Simulation summary

Within DFT-r2SCAN, hexagonal NaPd (P6̄m2, No. 187) is found to have a calculated band gap of 0.00 eV.